Simulation summary

* MgCN$_{2}$ (magnesium carbodiimide) [R-3m]: GGA-PBE volume 11 Å³/atom